{"formula": "strontium digallide (SrGa₂)", "sg": "P6₃/mmc, #194", "xc": "LDA", "D(E) averaged from about 0.4 eV below to about 0.4 eV above EF [states/eV per atom]": 0.239}
{"formula": "Ti₂NbPd", "sg": "Cmmm, #65", "xc": "HSEsol", "D(E) averaged from about 0.4 eV below to about 0.4 eV above EF [states/eV per atom]": 0.692}